Computed values

Q: What does r2SCAN give for HfO$_2$ (Pbcn, SG 60) with erbium at 6.25% of cation sites, charge neutrality being kept by oxygen vacancies at 1.56% of oxygen sites (ε$_{xx}$ = ε$_{yy}$ = -2% referred to the polar phase's (001) plane, this phase's own lowest-energy orientation, one SQS realization, Hf$_{30}$Er$_2$O$_{63}$) (remark: not checked against measurements)?
A: The energy relative to the polar orthorhombic Pca2_1 film is 16.9 meV per formula unit.

Q: What does PBEsol give for polar orthorhombic (Pca21) ZrO$_2$ with Ba on 6.25% of the cation sites and compensating vacancies on 3.12% of the O sites (ε$_{xx}$ = ε$_{yy}$ = +2% referred to the polar phase's (111) plane, this phase's own lowest-energy orientation, one SQS realization, Zr$_{30}$Ba$_2$O$_{62}$) (remark: not checked against measurements; the polar phase is strongly distorted; the best-oriented polar phase is strongly distorted)?
A: The energy relative to the polar orthorhombic Pca2_1 film is 0.0 meV per formula unit.

Task: estimate the PBEsol result for polar orthorhombic (Pca21) Hf0.5Zr0.5O2 with Lu on 6.25% of the cation sites and compensating vacancies on 1.56% of the O sites (clamped to the polar phase's (001) plane at -2% biaxial strain, in its own lowest orientation, one quasi-random Hf15Zr15Lu2O63 cell) (remark: not checked against measurements).
Answer: energy relative to the polar orthorhombic Pca2_1 film -23.8 meV per formula unit

Q: What does PBEsol give for polar orthorhombic (Pca21) HfO$_2$ with Nd on 6.25% of the cation sites and compensating vacancies on 1.56% of the O sites (ε$_{xx}$ = ε$_{yy}$ = +2% referred to the polar phase's (111) plane, this phase's own lowest-energy orientation, one SQS realization, Hf$_{30}$Nd$_2$O$_{63}$) (remark: not checked against measurements)?
A: The energy relative to the polar orthorhombic Pca2_1 film is 0.0 meV per formula unit.

Q: What does r2SCAN+rVV10 give for polar orthorhombic (Pca21) ZrO$_2$ with Be on 3.12% of the cation sites and compensating vacancies on 1.56% of the O sites (ε$_{xx}$ = ε$_{yy}$ = +2% referred to the polar phase's (001) plane, this phase's own lowest-energy orientation, one SQS realization, Zr$_{31}$BeO$_{63}$) (remark: not checked against measurements)?
A: The energy relative to the polar orthorhombic Pca2_1 film is -3.0 meV per formula unit.

Task: estimate the r2SCAN+rVV10 result for polar orthorhombic (Pca21) HfO2 with Sc on 6.25% of the cation sites and compensating vacancies on 1.56% of the O sites (clamped to the polar phase's (001) plane at +1% biaxial strain, in its own lowest orientation, one quasi-random Hf30Sc2O63 cell) (remark: not checked against measurements).
Answer: energy relative to the polar orthorhombic Pca2_1 film -6.0 meV per formula unit

Q: What does HSE06 on r2SCAN+rVV10 geometries give for P42/nmc tetragonal Hf$_{0.5}$Zr$_{0.5}$O$_2$, Ba on 3.12% of cation sites, compensating O vacancies on 1.56% of O sites (ε$_{xx}$ = ε$_{yy}$ = +3% referred to the polar phase's (111) plane, this phase's own lowest-energy orientation, one SQS realization, Zr$_{16}$Hf$_{15}$BaO$_{63}$) (remark: the same calculation in r2SCAN+rVV10 missed its lab check; the tetragonal cell is distorted, and is tetragonal only on average)?
A: The energy relative to the polar orthorhombic Pca2_1 film is 27.1 meV per formula unit.

Task: estimate the PBEsol result for HfO$_2$ (Pbcn, SG 60) with gadolinium at 6.25% of cation sites, charge neutrality being kept by oxygen vacancies at 1.56% of oxygen sites (ε$_{xx}$ = ε$_{yy}$ = -3% referred to the polar phase's (001) plane, this phase's own lowest-energy orientation, one SQS realization, Hf$_{30}$Gd$_2$O$_{63}$) (remark: not checked against measurements).
Answer: energy relative to the polar orthorhombic Pca2_1 film 22.8 meV per formula unit